| crystal | functional | remark | result |
|---|---|---|---|
| V$_{3}$Rh/CdS(000$\bar{1}$) interface | r²SCAN with HSE06 band edges | this method failed its lab check | n-type Schottky barrier 0.24 eV; p-type Schottky barrier 1.92 eV |
| P42/mnm MgF2(110) on graphene | r²SCAN+rVV10 | this method missed its lab check | out-of-plane static permittivity of the film's bulk crystal 5.29; bulk high-frequency dielectric constant of the film material along the film normal 1.96 |
| junction between AlSb$_{0.5625}$As$_{0.4375}$ and Zn$_{0.5}$Hg$_{0.5}$Se on a (110) InP$_{0.9375}$Sb$_{0.0625}$ substrate | HSE06 + SOC | - | VBO (AlSb0.5625As0.4375 − Zn0.5Hg0.5Se) 0.622 eV; theoretical energy gap of AlSb0.5625As0.4375 1.488 eV; theoretical energy gap of Zn0.5Hg0.5Se 0.827 eV |
| PdAs2 on 3C-SiC(001) | DFT-r2SCAN | - | energy per unit interface area 1.20 J/m² |